r2SCAN+D3(BJ) run on Sc₄C₂F₃ (P3̄m1), nanosheet, 2 layers finished: mean distance to the nearest neighbour = 2.229 Å, height between the outermost atoms = 22.72 Å, mean spacing of the layers = 12.47 Å
DFT-LDA run on ZrReS₄ (C2/m), nanosheet, 2 layers (remark: doubtful: the cells may differ in a second way, such as a distortion that only some of them made, so their differences needn't come from the stated change) finished: computed band gap = 0.00 eV
TASK run on BeP2 (P21/c), (001) surface, 10.3 Å film finished: computed band gap = 0.54 eV
r2SCAN meta-GGA run on Fe2CoPd3 (P4/mmm), (110) surface, 7.5 Å film finished: surface energy = 1.89 J/m²
PBEsol+D3(BJ) run on In₂Ga₂S₃Te (Pm), Hg_In center (6-fold site), 1 in 8 (remark: doubtful: it includes the strain energy of another functional's geometry) finished: substitution energy = 0.88 eV
DFT-LDA run on Hf₅Sn₃ (P6₃/mcm), Bᵢ⁰ center, 32-atom cell, Hf-rich (remark: doubtful: it includes the strain energy of another functional's geometry) finished: formation energy = -2.31 eV
HSE06 hybrid DFT run on Ca2Rh4InSb3 (C222) finished: density of states within about 0.4 eV of the Fermi level = 0.437 states/eV per atom
r2SCAN meta-GGA run on Pt₂S₂SeTe (Cm), Cuᵢ⁰ center, 36-atom cell, from the pure elements (remark: doubtful: it includes the strain energy of another functional's geometry) finished: formation energy = 1.33 eV
DFT-LDA run on Bi₅SbSe₃Te₆ (Cm), nanosheet, 2 layers finished: computed smallest direct gap = 0.510 eV
rev-vdW-DF2 run on ScZrZn₂ (P4/mmm), (1 1 0) face, 11.5 Å film (remark: doubtful: it includes the strain energy of another functional's geometry) finished: surface energy = 1.59 J/m²
DFT-LDA run on Sr₂AgGeSi₂ (Fmmm), Oᵢ⁰ center, 24-atom cell, from the pure elements (remark: doubtful: it includes the strain energy of another functional's geometry) finished: formation energy = -3.98 eV
r2SCAN meta-GGA run on Al₃GaN₃P (Pm) finished: mean distance from Al to its 2 nearest neighbours = 1.929 Å, mean distance from Ga to its 2 nearest neighbours = 1.986 Å